Within r²SCAN, CaCsAs (P4/nmm) is found to have an atomic volume of 37.3 Å3/atom.